{"compound": "hafnium zirconium nitride (HfZrN2)", "space_group": "P-3m1, #164", "system": "ordered P-3m1 structure with 25% unlike-atom pairs", "method": "WC", "remark": "doubtful: it includes the strain energy of another functional's geometry", "energy relative to the ordered P3m1 structure [meV/atom]": 0.644}
{"compound": "HfSi4C5", "space_group": "R3m", "method": "PET-OMat-S (machine-learned potential)", "softest optical mode frequency at q = 0 (negative if unstable) [cm-1]": 21.46}
{"compound": "SnAlAsSe", "space_group": "P4/mmm", "method": "DFT-PBE", "bulk modulus B_0 [GPa]": 62}
{"compound": "tin zinc sulfide (SnZnS2)", "space_group": "Pm, #6", "system": "-4.5% (010) biaxial strain", "method": "rev-vdW-DF2", "remark": "doubtful", "unit-cell edge length a [Å]": 4.147}
{"compound": "scandium gallium aluminum oxide (Sc2GaAlO6)", "space_group": "R3, #146", "method": "DFT-PBEsol", "m_e* [m_e]": 2.34}
{"compound": "hafnium zirconium tin sulfide (Hf2Zr2SnS10)", "space_group": "P-3m1, #164", "system": "+1.5% (0001) biaxial strain", "method": "PBE+D3(BJ)", "unit-cell edge length a [Å]": 3.682, "unit cell dimension c [Å]": 28.52, "density ρ [g/cc]": 4.854, "average distance from each atom to its closest neighbor [Å]": 2.566, "minimum distance from Hf to its nearest neighbors [Å]": 2.558, "d_max from Hf to its first coordination shell [Å]": 2.558}
{"compound": "Ba2ZrTiSe6", "space_group": "Pmm2", "method": "PET-MAD-S 1.6 (machine-learned potential)", "formation energy per atom [eV/atom]": -1.79}
{"compound": "scandium aluminum nitride (ScAlN2)", "space_group": "P3m1, #156", "system": "-1.5% (0001) biaxial strain", "method": "DFT-PBEsol", "average electronic part of the relative permittivity": 5.928}
{"compound": "SnSbCl", "space_group": "P3m1, #156", "method": "DFT (LDA)", "atomic volume [Å3/atom]": 28.3}
{"compound": "Mg4Sn3SiAs8", "space_group": "P3m1", "method": "PET-OMat-S (machine-learned potential)", "softest optical mode frequency at q = 0 (negative if unstable) [cm-1]": 17.27}
{"compound": "Al3Ni intermetallic", "space_group": "Pm-3m, #221", "method": "EAM (force field)", "bulk modulus B_0 [GPa]": 98}
{"compound": "Li2CuClBr2", "space_group": "P3m1, #156", "method": "DFT-PBE", "remark": "doubtful", "average distance from each atom to its closest neighbor [Å]": 2.550}
{"compound": "scandium gallium oxide (Sc3GaO6)", "space_group": "R3, #146", "system": "P = 12 GPa", "method": "PBE0", "calculated minimum direct energy gap [eV]": 7.409}
{"compound": "CuSbTe2", "space_group": "R3m", "method": "DFT-PBEsol", "near-Fermi-level density of states (DOS, window half-width ≈ 0.2 eV) [states/eV per atom]": 0.444, "mean carrier speed at the Fermi energy [10⁵ m/s]": 4.369}
{"compound": "In4P2BiSb", "space_group": "R3m, #160", "method": "MACE-MPA-0 (machine-learned potential)", "remark": "without LO-TO splitting", "highest Γ-point phonon frequency [cm-1]": 278}
{"compound": "half-Heusler MgCuBi", "space_group": "F-43m", "method": "SevenNet-0 (machine-learned potential)", "formation energy per atom [eV/atom]": -0.12}